{"formula": "interstitial H near the interface of amorphous HfO2 on amorphous InGa3Zn2O8", "case": "3.8 Å into the amorphous HfO2 from interface 2, bonded to 1 O at charge +1, bonded to 3 Hf at charge -1", "xc": "HSE06", "remark": "one site in one model; includes a wider rearrangement of the stack; this method missed its lab check", "U_eff (q = 0) [eV]": -3.62}
{"formula": "gas-phase dissociative electron attachment e⁻ + SiF(OEt) → SiF⁻ + OEt", "xc": "CCSD(T)//ωB97X-D3(BJ)", "remark": "not checked against measurements; a structure keeps a stray imaginary mode", "thermochemical threshold E_th(0 K) [eV]": 4.19}
{"formula": "Ir(cyclo[CCH2CH2CHCHCH2CH2CH])(MeCp) adsorbed on Ir(111)", "xc": "optB88-vdW//rev-vdW-DF2", "remark": "the same calculation in rev-vdW-DF2 missed its lab check", "formation energy relative to Ir(s), CH4(g) and H2(g) [eV]": 11.40}
{"formula": "amorphous InGaZnO4 quenched at 3 K/ps", "case": "In atom (bonded to 5 O at 2.02 to 2.26 Å) (the lower in coupling of 2 such), pristine structure from quench run 5", "xc": "r2SCAN with semicore states", "remark": "such values missed their lab check, which had only other elements; a learned potential made the glass; the sign means little, as η is near 1", "¹¹⁵In quadrupole coupling C_Q (eQV_zz/h) [MHz]": -80}
{"formula": "amorphous Al2O3 with 7.2 OH per nm²", "case": "reaction C3H9Si* + H2 → C3H10Si + H* at a full inhibitor layer of hexamethyldisilazane (bound by SiMe3(NHSiMe3) + H* → SiC3H9* + SiC3H11N; 2.7 per nm²), 1.11 nm² cell, gas at 10 Pa", "xc": "transition-state theory on optB88-vdW//r2SCAN+rVV10", "remark": "r2SCAN+rVV10 missed its lab check on layers' densities and losses; one patch of a glass that a learned potential made; the slab has a lower form; with estimated vibrations", "log10 of the net rate per site in s⁻¹ at 150 °C, ignoring competing reactions": -25.1, "log10 of the net rate per site in s⁻¹ at 250 °C, ignoring competing reactions": -19.8, "log10 of the net rate per site in s⁻¹ at 350 °C, ignoring competing reactions": -16.3, "log10 of the net rate per site in s⁻¹ at 450 °C, ignoring competing reactions": -13.7}
{"formula": "(benzene)(1,3-cyclohexadiene)ruthenium adsorbed on hydroxylated anatase TiO2(001), with 4.7 terminal OH per nm²", "case": "undissociated, 0.78 molecules/nm²", "xc": "RPBE-D3//r2SCAN+rVV10", "remark": "not checked against measurements; the real surface's reconstruction is left out", "adsorption energy (negative if bound) [eV]": -0.91}
{"formula": "amorphous HfO2 film on amorphous Al2O3", "case": "O vacancy (charge -2; 0.5 Å into the amorphous Al2O3 from the interface; nearest its centre are Al at 1.5 Å, Hf at 2.1 Å and Al at 2.3 Å) in a stack", "xc": "PBEsol on HSE06 geometries", "remark": "atoms' shifts narrowly missed their lab check; one small model of the interface", "O 1s ΔBE due to the defect (initial state, single atom, r = 3.4 Å from the defect centre) [eV]": -0.39, "defect-induced initial-state O 1s binding-energy shift for one atom 3.5 Å from the defect center (lower-valued of 2 site types at that distance) [eV]": -0.26, "defect-induced chemical shift of the oxygen 1s binding energy (initial state, one atom, higher-valued of 2 environments at 3.5 Å from the defect centre) [eV]": -0.20, "Hf 4f ΔBE due to the defect (initial state, single atom, r = 3.6 Å from the defect centre) [eV]": -0.27, "O 1s ΔBE due to the defect (initial state, single atom, r = 3.6 Å from the defect centre) [eV]": -0.43}
{"formula": "aqueous Ge(GeH3)2F–H + F⁻ reaction (Ge–H scission, cluster model of germanium)", "case": "1 M etchant, 3 more waters treated explicitly, associative channel", "xc": "ωB97M-V/SMD//B3LYP-D4", "remark": "this method missed its lab check; no saddle was found, so a constrained structure stands in for it; in ωB97M-V/SMD it lies below a neighboring minimum, so is no barrier from that side", "G_rel of the 1st TS (forming Ge–F bond, 25 °C, zero at separated reactants) [kJ mol⁻¹]": 30.9}
{"formula": "MoP", "sg": "P-6m2", "case": "free-standing 0.48 nm thick (0001) film, 3 atomic layers, both faces P-terminated", "xc": "PBEsol + non-self-consistent spin-orbit coupling on rescaled r2SCAN geometries", "remark": "a lower magnetic state may have been missed", "DOS at E_F [states/(eV atom)]": 1.24}
{"formula": "amorphous In-Ga-Zn oxide (In:Ga:Zn = 4:2:3)", "case": "In atom (bonded to 5 O; 3.57 Å from the defect) at an O vacancy (charge 0; the missing O was bonded to 2 In and 1 Ga; nearest metals Ga at 1.4 Å, In at 1.8 Å, In at 2.3 Å, Zn at 2.7 Å and Zn at 3.4 Å)", "xc": "r2SCAN", "remark": "not checked against measurements; a learned potential made the glass; with the core hole its sign may differ", "initial-state In 1s core-level binding energy shift relative to the In average in the defect-free film [eV]": 0.04, "initial-state In 1s core-level shift (CLS) from the same atom's binding energy in the pristine structure [eV]": -0.08}
{"formula": "bare Cu(111) surface", "case": "reaction CoCp2 → Co(C5H5)* + C5H5* (CoCp2 = bis(cyclopentadienyl)cobalt), A = 0.88 nm² per cell", "xc": "r2SCAN+rVV10", "remark": "not checked against measurements", "energy change of reaction from isolated reactants to adsorbed products [eV]": -1.71}
{"formula": "H-terminated Si(111) (one H per surface Si atom)", "case": "etch step (*Si)GeH3 + H(g) → *Si• + GeH4(g) (H• breaking the last Ge-Si back bond, from the Ge side), simulation cell of 1.15 nm²", "xc": "HSE06-D3(BJ)//r2SCAN+rVV10 with a CCSD(T) cluster correction", "remark": "not checked against measurements", "adsorption energy E_ads before reaction (negative = exothermic) [eV]": 0.05, "reaction energy ΔE_r (free reactants → free products) [eV]": -0.78, "energy of the adsorbed products relative to the separated reactants [eV]": -1.00, "desorption energy E_des of the volatile product [eV]": 0.22}
{"formula": "two-atom system of uncharged S and Xe in free space", "case": "lowest-energy spin-unrestricted solution found", "xc": "scalar-relativistic r2SCAN", "⟨S²⟩ at 3.25 Å": 2.01}
{"formula": "amorphous phase of In-Ga-Zn-O with 2:1:1 cation stoichiometry", "case": "In atom (bonded to 5 O; 2.72 Å from the defect) at interstitial H (charge -1; as a hydroxyl; nearest metals Zn at 2.1 Å, Zn at 2.3 Å, Ga at 2.3 Å, In at 2.7 Å and In at 3.0 Å)", "xc": "LAK on r2SCAN geometries", "remark": "such values missed their lab check, which had only other elements; a learned potential made the glass; it may ionize in a larger cell; metals trap two of the electrons, and in HSE06 such forms are almost never as stable as charge +1; the sign means little, as η is near 1", "¹¹⁵In quadrupole coupling C_Q (eQV_zz/h) [MHz]": -44}
{"formula": "gaseous Ir(Me-amd)(CO)2", "case": "name: dicarbonyl(N,N'-dimethylacetamidinato)iridium", "xc": "ωB97X-D3(BJ)", "ZPVE [eV]": 4.078}
{"formula": "Gd/Nb co-substituted HfO2 (monoclinic, P21/c) with cation fractions of 6.25% and 6.25%, respectively", "case": "stress-free, Hf28Gd2Nb2O64 SQS supercell, one configuration", "xc": "PBEsol", "remark": "not checked against measurements", "shortest pseudocubic lattice parameter [Å]": 5.111, "intermediate edge length of the pseudocubic cell [Å]": 5.194, "length of the longest pseudocubic cell edge [Å]": 5.282}
{"formula": "amorphous In-Ga-Zn oxide (In:Ga:Zn = 5:1:6)", "case": "Zn atom (bonded to 4 O; to 5 O without the defect; 2.12 Å from the defect) at interstitial H (charge -1; as a hydroxyl; nearest metals Zn at 2.1 Å, In at 2.4 Å, Zn at 2.5 Å, Zn at 2.6 Å and Zn at 2.9 Å)", "xc": "r2SCAN", "remark": "not checked against measurements; a learned potential made the glass; the structure isn't a minimum in HSE06; it may ionize in a larger cell; metals trap two of the electrons, and in HSE06 such forms are almost never as stable as charge +1; includes a lasting rearrangement of the glass; without the cell's charged background, about 0.2 eV higher per unit of positive charge; with the core hole its sign may differ", "initial-state Zn 1s core-level binding energy shift relative to the Zn average in the defect-free film [eV]": 0.54, "initial-state Zn 1s core-level shift (CLS) from the same atom's binding energy in the pristine structure [eV]": 0.43}
{"formula": "self-trapped holes (a peroxide at charge +2) in amorphous In-Ga-Zn oxide (In:Ga:Zn = 2:1:3)", "case": "on atoms within a few Å of an O site at the top of the valence band, originally bonded to Zn at 1.89 Å, Zn at 1.92 Å, Zn at 1.96 Å, In at 2.11 Å, Fermi level at the conduction band minimum, against the perfect film", "xc": "DD-PBE0", "remark": "a learned potential made the glass; not checked against measurements, and a related check on crystals missed; a single hole may be bound too weakly; one site in one model", "E_form, charge state +1 [eV]": 2.23}
{"formula": "Mo/Si-terminated tetragonal MoSi2(110) with one Si atom 2.3 Å below the surface replaced by Cu", "xc": "r2SCAN+rVV10 on rescaled rev-vdW-DF2 geometries", "remark": "the same calculation in rev-vdW-DF2 missed its lab check on pure metals; reference state: run without spin, though it may be magnetic", "segregation energy E_seg with respect to the same type of site at a depth of 4.5 Å (negative if this site is favoured) [eV]": -0.02}
{"formula": "gaseous Y(SH)3", "xc": "PBE0-D3(BJ)", "total dipole moment [D]": 0.01, "energy of the highest occupied molecular orbital [eV]": -7.59, "computed E_gap (HOMO-LUMO) [eV]": 5.20, "ZPE correction to the electronic energy [kJ mol⁻¹]": 65.8, "standard molar entropy at 298 K [J/(mol K)]": 389, "harmonic IR peak position of the most intense band [cm^-1]": 340}
{"formula": "C on Te's site in free-standing monolayer 2H-MoTe2", "xc": "dielectric-dependent range-separated hybrid r2SCAN", "remark": "a charge is only barely stable", "most stable charge state for E_F at midgap [e]": 0.00, "maximum stable charge state [e]": 1, "most negative thermodynamically stable charge [e]": -1}
{"formula": "one additional Zn atom in normal-density a-SiO2 (bond-switching model)", "case": "averaged over the lowest-energy site in each cell", "xc": "HSE06 on r2SCAN geometries", "remark": "not checked against measurements; the glass is a bond-switching model", "transition level ε(2+/0) measured from the VBM [eV]": 3.24}
{"formula": "reaction BCl3⁺(g) → BCl2⁺(g) + Cl(g)", "xc": "ωB97M-V//ωB97X-D3(BJ)", "remark": "not checked against measurements", "E_diss at 0 K [eV]": 0.96}
{"formula": "gaseous SiCl(SH)", "case": "name: chloro(sulfanyl)silicon", "xc": "B2GP-PLYP-D3(BJ)//ωB97X-D3(BJ)", "remark": "not checked against measurements", "vertical ionisation energy (VIE) [eV]": 9.37, "adiabatic ionization potential [eV]": 8.98, "vertical electron affinity [eV]": 0.60, "AEA [eV]": 0.93, "anion vertical detachment energy [eV]": 1.48}